Calculated properties

We ran r²SCAN on B2 GaRh and found that its density is 10.59 g/cm³, its energy above competing phases is -59 meV/atom, its cohesive energy is 4.87 eV/atom and its states at Fermi level is 0.30 per eV per atom.

When Rh7Ir5 (space group Cmmm) is calculated with r²SCAN, the density is 16.72 g/cm³, the energy above competing phases is 4 meV/atom, the cohesive energy is 6.16 eV/atom and the states at Fermi level is 1.10 per eV per atom.

When monoclinic SnNb5 (space group No. 12) is calculated with r²SCAN, the density is 8.70 g/cm³, the energy above competing phases is 68 meV/atom, the cohesive energy is 5.99 eV/atom and the states at Fermi level is 0.92 per eV per atom.

When BaSnS3 (space group Pnma) is calculated with r2SCAN+rVV10, the density is 4.79 g/cm³, the energy above competing phases is -18 meV/atom and the cohesive energy is 4.36 eV/atom. In experiments on BaSnS3 (monoclinic), the density is 4.14 g/cm³ (experimental).